{"compound": "MgGe(PO₄)₂", "space_group": "C2/m, no. 12", "system": "(112̄) face, top layer 2 O, then PO₂", "method": "r2SCAN", "E − E_VBM of occupied surface states [eV]": 0.81, "unoccupied surface-state position below the conduction band edge [eV]": 0.15, "mean in-plane tensile surface stress [N/m]": -0.6}
{"compound": "Fe₂Al₃Si₃", "space_group": "P2₁/c, no. 14", "system": "single calcium impurity atom", "method": "r2SCAN", "remark": "it replaces Al", "enthalpy of solution at saturation [eV]": 2.63, "volume change [Å³ per solute atom]": 10.2}